Calculated properties

SnGeSi4 (I-4m2), (100) surface, 4.0 Å film, hydrogen-capped by PET-OMat-S (machine-learned potential) => surface energy relative to the bulk and H2 molecules 0.129 J/m²